Simulation summary

Crystal  Symmetry  System  Method  Remark  Ionization potential (IP) [eV]
BaIrSbO6  P312  (11-20) surface, 8.0 Å film  HSE06 hybrid DFT  doubtful: the run may have ended in a false, metastable or unconverged electronic or spin state  5.72
HfZr2TiS8  Pm  sheet, 1 layer  optB88-vdW  -  6.63
monoclinic BrClHNa(010) slab  Cm, No. 8  4.4 Å thick layer  PBEsol+D3(BJ)  -  7.04
monoclinic CdPb4Te5(100) slab  C2/m, No. 12  7.7 Å thick layer  HISS  -  5.08
monoclinic scandium sesquiselenide (Sc2Se3)  P2_1/m, No. 11  (010) facet, 3.8 Å thick layer  r²SCAN+D3(BJ)-ATM  -  6.31
rhombohedral CuGePSe(11-20) slab  R3m, No. 160  9.6 Å thick layer  HSE06 hybrid DFT  -  5.33
cubic CrCs2F6(110) slab  Fm-3m, No. 225  6.3 Å thick layer  N12-SX  -  8.19
Br2NbS2  -  two-dimensional crystal  DFT (PBEsol)  -  5.56
hexagonal barium nickel trioxide (BaNiO3)  P6_3mc, No. 186  (11-20) facet, 8.4 Å thick layer  r2SCAN meta-GGA  -  5.18
monoclinic Cd2HgSe2Te(010) slab  Cm, No. 8  11.0 Å thick layer  DFT-LDA  -  5.56
Al3B5N5P3  Cm  sheet, 2 layers  DFT-LDA  doubtful  5.04
tetragonal BiCsSr(101) slab  P4/nmm, No. 129  9.6 Å thick layer  DFT-LDA  -  2.89
trigonal BaMnP2Se8(10-10) slab  P-3, No. 147  10.5 Å thick layer  r2SCAN meta-GGA  -  5.89
monoclinic ordered ZrSe1.5Te0.5  Cc, No. 9  two-dimensional crystal, 1-layer slab  HISS+SOC  -  5.75
SrCaMgP2  -  (110) film, about 8 Å thick (on the ordered crystal's own axes), with Ba for the outermost Ca  MGGAC  -  2.44
trigonal Cd6SSe5(10-10) slab  P31m, No. 157  12.8 Å thick layer  r2SCAN meta-GGA  -  6.11
AlInSe3  -  two-dimensional crystal  v2-sregTM  doubtful  6.44
tetragonal silver zinc phosphate (AgZnPO4)  I-4, No. 82  (100) facet, 7.7 Å thick layer  DFT-LDA  -  7.17
trigonal CdCl6IrRb(11-20) slab  P312, No. 149  6.5 Å thick layer  DFT-LDA  -  6.27
trigonal CaI6KSb(11-20) slab  P312, No. 149  11.8 Å thick layer  HSE06 hybrid DFT  -  6.76
monoclinic CdCuGaS3(010) slab  Cm, No. 8  5.7 Å thick layer  DFT (PBEsol)  -  5.24
tetragonal AgLiMoO4(100) slab  I-4, No. 82  5.0 Å thick layer  r²SCAN+rVV10  -  6.97
hexagonal lutetium oxyselenide (Lu2O2Se)  P6_3/mmc, No. 194  (11-20) facet, 7.4 Å thick layer  SCAN+rVV10  -  5.30
rhombohedral ordered Mg0.5Cd0.5Te(11-20) slab  R3m, No. 160  11.4 Å thick layer  r2SCAN meta-GGA  -  5.74